Computed values

[DFT-LDA] NiAs-type MnSe: maximum spin magnetic moment on a single atom = 3.901 μ_B